Relaxed structures from a DFT study of the etch step (*N)2(*NH)SiBr + HF(g) + H2O(g) → (*N)2(*NH)SiF + HBr(g) + H2O(g) (HF replacing Br, with H2O as the proton's relay) on β-Si3N4(0001) with 6.0 NH2 and 6.0 NH per nm²

They can include metastable forms, forms that only their symmetry keeps from distorting, and reference structures, such as a clean host or a free molecule. Many lattices were held, and may come from another functional. Learned potentials proposed many of the starting structures, and made any amorphous part.

A slab (1 Br, 43 H, 68 N and 45 Si atoms), relaxed in r2SCAN+rVV10 with the first 60 atoms held:
157
Lattice="13.1581 0 0 -6.5791 11.3953 0 0 0 25" pbc="T T F"
H 10.907 0.976 6
H 6.859 1.361 6
H 1.971 1.461 6
H 4.328 4.775 6
H 0.28 5.159 6
H 8.55 5.26 6
H -2.251 8.573 6
H 6.859 8.958 6
H 1.971 9.058 6
H 4.546 1.866 6.36
H -0.657 2.727 6.36
H 9.269 3.005 6.359
H -2.033 5.664 6.36
H 5.922 6.525 6.36
H 2.689 6.803 6.359
H 4.546 9.463 6.36
H -0.657 10.323 6.36
H -3.89 10.602 6.359
N 8.772 0 7.197
Si 10.487 0.212 7.197
Si 7.731 1.379 7.197
Si 1.52 2.207 7.197
N -0.203 2.392 7.197
N 4.609 2.426 7.197
N 8.752 2.779 7.197
N 2.193 3.798 7.197
Si 3.908 4.011 7.197
Si 1.152 5.177 7.197
Si 8.099 6.006 7.197
N -1.97 6.225 7.197
N 6.376 6.191 7.197
N 2.173 6.577 7.197
N -4.386 7.597 7.197
Si -2.672 7.809 7.197
Si 7.731 8.975 7.197
Si 1.52 9.804 7.197
N -0.203 9.989 7.197
N 4.609 10.023 7.197
N -4.406 10.375 7.197
N 4.386 0 8.649
N 10.985 1.02 8.649
N 1.97 1.372 8.649
N 6.783 1.406 8.649
Si 5.059 1.591 8.649
Si -1.152 2.42 8.649
Si 9.251 3.586 8.649
N -2.193 3.799 8.649
N 4.406 4.818 8.649
N 0.203 5.205 8.649
N 8.549 5.171 8.649
Si -1.52 5.389 8.649
Si 5.427 6.218 8.649
Si 2.672 7.384 8.649
N 4.386 7.597 8.649
N -2.173 8.617 8.649
N 1.97 8.969 8.649
N 6.782 9.003 8.649
Si 5.059 9.188 8.649
Si -1.152 10.017 8.649
Si -3.908 11.183 8.649
N 8.772 -0.001 10.128
Si 10.492 0.198 10.101
Si 7.74 1.389 10.101
Si 1.508 2.211 10.097
N -0.217 2.387 10.097
N 4.615 2.413 10.095
N 8.76 2.792 10.094
N 2.192 3.8 10.125
Si 3.913 4.001 10.1
Si 1.158 5.192 10.101
Si 8.086 6.007 10.102
N -1.964 6.211 10.093
N 6.361 6.189 10.094
N 2.181 6.592 10.095
N -4.385 7.597 10.128
Si -2.665 7.797 10.102
Si 7.737 8.985 10.102
Si 1.505 9.805 10.102
N -0.22 9.989 10.094
N 4.618 10.01 10.094
N -4.404 10.393 10.093
N 4.387 0 11.647
N 10.988 1 11.556
N 1.961 1.379 11.564
N 6.797 1.417 11.555
Si 5.078 1.584 11.552
Si -1.172 2.405 11.552
Si 9.245 3.603 11.555
N -2.193 3.798 11.647
N 4.409 4.804 11.552
N 0.212 5.221 11.551
N 8.531 5.175 11.556
Si -1.508 5.389 11.556
Si 5.418 6.208 11.556
Si 2.667 7.403 11.556
N 4.385 7.596 11.646
N -2.169 8.599 11.555
N 1.953 8.976 11.555
N 6.792 9.004 11.55
Si 5.076 9.182 11.555
Si -1.164 10.002 11.557
Si -3.91 11.188 11.557
N -0.166 2.417 12.941
N 4.567 2.462 12.928
N 8.754 2.726 12.936
N 6.418 6.211 12.941
N -2.014 6.256 12.937
N 2.166 6.533 12.939
N -0.156 10.013 12.936
N 4.565 10.05 12.933
N -4.417 10.313 12.917
Si 10.478 0.224 13.023
Si 7.726 1.363 13.018
Si 1.518 2.252 12.978
Si 3.901 4.033 13.015
Si 1.135 5.176 13.015
Si 8.115 6.005 13.021
Si -2.686 7.829 13.023
Si 7.718 8.957 13.018
Si 1.538 9.805 13.021
N 2.193 3.812 13.137
N 8.772 0 13.182
N 8.768 7.594 13.18
H 9.511 2.683 13.621
H -0.508 3.085 13.634
H -2.427 5.624 13.624
H 2.917 6.489 13.629
H 6.082 6.894 13.623
H 4.175 9.415 13.63
H -0.514 10.666 13.633
H 4.324 1.841 13.694
H -3.748 10.371 13.68
N 10.918 1.122 14.432
N 6.733 1.309 14.434
N 4.316 4.916 14.434
N 0.15 5.066 14.424
N 8.679 5.174 14.426
N -2.24 8.719 14.431
N 6.717 8.885 14.425
N 2.097 8.98 14.431
H 11.902 1.285 14.602
H 6.148 2.11 14.629
H 8.373 4.221 14.567
H 5.291 5.135 14.584
H -0.515 5.804 14.609
H 1.779 8.032 14.583
H -1.259 8.898 14.593
H 6.096 9.67 14.571
Br 2.02 1.303 15.002
H 10.457 0.809 15.277
H 7.228 1.02 15.268
H 3.872 4.58 15.28
H 0.624 4.756 15.261
H 8.628 5.712 15.282
H -2.716 8.447 15.281
H 7.233 8.683 15.272
H 2.059 9.525 15.282
